First-principles data

RPBE-D3//r2SCAN+rVV10 predicts that SiH4 adsorbed on amorphous Al2O3 with 7.2 OH per nm² (coverage 0.90 per nm², intact) (remark: not checked against measurements; one small patch, and a learned potential made the glass; the surface is metastable, as it has a lower form; a bond of the surface opens) has an adsorption energy (negative if bound) of -0.39 eV.
ωB97M-V//r2SCAN+rVV10 predicts that N2H4 on amorphous SiO2 with 4.1 Si-CH3 groups/nm² (not dissociated, surface concentration 0.69E14 cm-2) (remark: not checked against measurements; one small patch, and a learned potential made the glass) has an adsorption energy (negative if bound) of -0.54 eV.
r2SCAN+rVV10 predicts that ZrCl4 on amorphous HfO2 with 6.7 OH/nm² (not dissociated, surface concentration 0.84E14 cm-2) (remark: not checked against measurements; one small patch, and a learned potential made the glass; a bond of the surface opens) has an adsorption energy (negative if bound) of -2.75 eV.
RPBE//rev-vdW-DF2 gives AlF/Mo(111) (remark: the same calculation in rev-vdW-DF2 missed its lab check) an adsorption energy (negative if bound) of -2.71 eV and a formation energy (against Al(s), HF(g) and H2(g)) of -2.65 eV.
CCSD(T)-corrected RPA+rSE//r2SCAN+rVV10 gives Me2AlCl on F-terminated Si(111) (one F per top-layer Si atom) (not dissociated, surface concentration 0.87E14 cm-2) (remark: not checked against measurements; an idealized termination; counts from the monomer, though the vapour can be largely dimers; at best metastable, as a reacted form is lower in r2SCAN+rVV10) an adsorption energy (negative if bound) of -0.42 eV.
ωB97M-V//r2SCAN+rVV10 predicts that Ti(OiPr)4 adsorbed on β-Si3N4(0001) with 6.0 F and 6.0 NH per nm² (not dissociated, surface concentration 0.67E14 cm-2) (remark: not checked against measurements) has an adsorption energy (negative if bound) of -1.17 eV.
vdW-DF2 predicts that HBr on Ru(0001) precovered with 0.25 ML O in hcp sites, (2×2) cell (not dissociated, surface concentration 0.99E14 cm-2) (remark: not checked against measurements; at best metastable, as a reacted form is lower in r2SCAN+rVV10) has an adsorption energy (negative if bound) of -0.46 eV.
r2SCAN+rVV10 gives adsorbed MoO2Cl2 on bare Rh(111) (not dissociated, surface concentration 1.01E14 cm-2) (remark: this method missed its lab check; at best metastable, as a reacted form is lower in r2SCAN+rVV10) an adsorption energy (negative if bound) of -2.33 eV.
r2SCAN+rVV10 gives adsorbed AlCl3 on bare Ir(111) (not dissociated, surface concentration 0.98E14 cm-2) (remark: this method missed its lab check; counts from the monomer, though the vapour can be largely dimers) an adsorption energy (negative if bound) of -2.26 eV.